originally bare monoclinic ZrO₂(1̄11) on which O has been replaced by 2 Br at 6.8 per nm², recoil ejection of ZrBr3 from the surface, kick along the outward normal to the group ZrBr3 as a whole, which has 3 Zr-Br bonds to the surface and whose Zr lies 2.12 Å below the highest atom, 1.33 nm² cell at 0 K, one trajectory after a recoil of 2.348 eV, the departing fragment being the kicked atoms with any ligands that hung on them, less any that have broken away; r2SCAN molecular dynamics (remark: may be off, as the trajectory didn't conserve energy well); kinetic energy of the departing fragment along the normal (at 44.04 fs) 2.05 eV; kinetic energy of the departing fragment along the normal (at 95.04 fs) 1.57 eV; kinetic energy of the departing fragment along the normal (at 149.04 fs) 1.14 eV; kinetic energy of the departing fragment along the normal (at 218.04 fs) 0.76 eV; kinetic energy of the departing fragment along the normal (at 305.03 fs) 0.40 eV; kinetic energy of the departing fragment along the normal (at 416.03 fs) 0.34 eV
amorphous InGaZnO₄ slab bearing 6.9 OH per square nanometer of surface, band of the bend of OH bonded to two Zn (mixed with the bend of OH bonded to Ga; the higher in wavenumber of 2 such; one mode per cell) at the reacting site before the step O-H* + O-AlMe2* → (O)2AlMe* + CH4 (earlier: AlMe3 monomer binds at O-H and loses Me as CH4), 1.2 nm² cell; r2SCAN+rVV10 (remark: not checked against measurements; one small patch, and a learned potential made the glass; noisy force constants); infrared intensity (per cell, field normal to the surface) 0.5 km/mol
gas-phase dissociation Nb(vinyl)F4 → Nb(vinyl)F3 + F; CCSD(T)//ωB97X-D3(BJ) (remark: not checked against measurements); bond dissociation energy at 0 K 5.36 eV
α-quartz SiO₂ (101̄0) slab, vicinal silanol coverage 7.6 nm⁻², etch step (*O)3Si(OH) + HCl(g) → (*O)2SiCl(OH) + *OH (HCl breaking the Si-O back bond), 1.31 nm² cell; RPBE//r2SCAN+rVV10 (remark: r2SCAN+rVV10 missed its lab check on barriers); activation barrier (from the adsorbed state) 2.50 eV; transition-state energy (relative to the separated reactants) 2.47 eV; reverse barrier 0.51 eV
nitrided SiO2 on the polar faces of 4H-SiC, added F atom (bonded to 1 Si at 1.60 Å; 0.8 Å into the amorphous SiO2 from the interface at the Si face (0001) of 4H-SiC) at a Si dangling bond (backed by three C) with added F (charge 0; at the interface at the Si face (0001) of 4H-SiC) in a stack; PBEsol ΔSCF on HSE06 geometries (remark: atoms' shifts narrowly missed their lab check; one small model of the interface); core-level F 1s binding energy (from the valence band maximum of 4H-SiC, calibrated to one measured line) 684.74 eV
layered hexagonal phase of Zn₀.₆₇Mg₀.₃₃O with germanium on 4.17% of the cation sites and a compensating cation-vacancy concentration of 4.17% of those sites, constrained to stay flat, stress-free, one quasi-random Zn28Mg16Ge2O48 cell; r2SCAN+rVV10; effective coordination number of O 4.4; mean bond length of O 2.013 Å
amorphous In-Ga oxide (In:Ga = 2:1), O atom (bonded to 3 In; 1.80 Å from the defect) at an O vacancy holding two H (charge +2; as one H on metal and a hydroxyl; the missing O was bonded to 2 In and 2 Ga; nearest metals Ga at 1.9 Å, In at 2.2 Å, In at 2.3 Å, Ga at 3.3 Å and Ga at 3.5 Å); r²SCAN (remark: such values missed their lab check; a learned potential made the glass); quadrupole coupling C_Q of ¹⁷O 4.16 MHz; field-gradient asymmetry η 0.31
cubic Sc2O3 (Ia-3), F on O's site next to N on O's site, in its lowest form at each charge; DD-r2SCAN (remark: not checked against measurements); lowest principal value of the elastic dipole (positive if it expands the crystal) (charge 0) 2.8 eV; middle principal value of the elastic dipole (positive if it expands the crystal) (charge 0) 3.7 eV; highest principal value of the elastic dipole (positive if it expands the crystal) (charge 0) 5.5 eV
β-Si3N4(0001) with 6.0 OH and 6.0 NH per nm², band of the O-H stretch of hydrogen-bonded OH bonded to Si (one mode per cell) at the reacting site after the step O-H* + HfCl4 → O-HfCl3* + HCl, 1.5 nm² cell; GGA-PBEsol (remark: not checked against measurements; the product may have lower forms); infrared intensity (per cell, field normal to the surface) 12 km/mol
TaB₂ (P6/mmm), vacancy-mediated Rh diffusion, on Ta's site, paired with a vacancy of Ta; r²SCAN (remark: not checked against measurements; the ideal crystal is unstable in this method; activation energies built on it missed their lab check); migration barrier (within the (001) plane) 4.67 eV; upper bound on the migration barrier (in all three dimensions) 7.72 eV; top of the highest hop in which the guest moves (above the lowest guest-vacancy pair) 1.40 eV
elementary step Si₃H₈* → SiH₃SiH₂SiH₂* + H* on TaSi₂(101̄2) (Si termination) with N(CH₃)₂ pre-adsorbed at 3.9 per nm², 1.53 nm² cell; harmonic transition-state theory on r2SCAN+rVV10//rev-vdW-DF2 (remark: the same calculation in rev-vdW-DF2 missed its lab check on clean surfaces' barriers; the surface itself rearranges; the layer rearranges into a higher form than its reference, and a lower one may exist; an adsorbed state may be short-lived); log10 of the backward rate constant in s⁻¹ (300 °C, per site at unit coverages) 5.6
Ru (P6₃/mmc), solute Mn on the (0001) surface, unreconstructed, with the B step (close-packed, with a triangular microfacet), on the vicinal (01-19) surface with terraces 10.5 Å wide on average, between A and B steps in turn, one Mn per 8.1 Å of step; r2SCAN+rVV10 on rescaled PBEsol geometries (remark: this method missed its lab check; a single point with large forces left, so relaxing it would change the energy; relaxed with another moment than this method's; this functional magnetizes the slab); binding energy to the step (from its best terrace site to its best step site, positive if it gathers at steps) 0.19 eV; change in the step energy per length (on moving the Mn from the terrace to the step) -24 meV/Å; log10 of the ratio of its best step site's occupancy to its best terrace site's (dilute Boltzmann estimate at 25 °C) 3.2; log10 of the ratio of its best step site's occupancy to its best terrace site's (dilute Boltzmann estimate at 200 °C) 2.0; log10 of the ratio of its best step site's occupancy to its best terrace site's (dilute Boltzmann estimate at 400 °C) 1.4
antipolar orthorhombic (Pbca) Hf₀.₅Zr₀.₅O₂ doped with 3.12 cat.% Sr, charge-compensated by oxygen vacancies on 1.56% of the O sites, clamped to the polar phase's (001) plane at -2% biaxial strain, in its own lowest orientation, one quasi-random Zr16Hf15SrO63 cell; r2SCAN+rVV10; mean Bader charge of Sr 1.60 e; mean Bader charge of Hf 2.72 e; mean Bader charge of Zr 2.68 e; mean Bader charge of O -1.36 e
the reaction SiHCl3* → SiHCl2* + Cl* on Si-terminated Mo3Si(110) precovered with 3.7 PF3 per nm², 1.35 nm² cell; RPBE//rev-vdW-DF2 (remark: not checked against measurements); reaction energy (each species adsorbed separately) 0.14 eV
cubic BN (F-43m) with C on 3.12% of the N sites (2.7×10²¹ cm⁻³), periodic array of neutral dopants, at the undoped r2SCAN lattice, site symmetry -43m, no spin-orbit coupling; TASK on r2SCAN geometries (remark: not checked against measurements; another form is close in energy, and other methods may prefer it); shift on doping of the lowest level into which the valence band edge splits -1.020 eV; spectral weight of the lowest level into which the valence band edge splits 15 %; shift on doping of the second-lowest level into which the valence band edge splits 0.380 eV; spectral weight of the second-lowest level into which the valence band edge splits 84 %
INT2 structure on the aqueous-phase pathway for Si–O scission of SiF₃-OSiH₃ (a molecular model of SiO₂) by the H₂F₃⁻ anion, 3 further explicit waters, etchant at 1 mol/L, associative path; at this point: adduct; ωB97M-V/SMD//B3LYP-D4; Si-O Wiberg bond order (bond to the leaving group) 0.39; intrinsic atomic orbital charge on the leaving O -0.84 e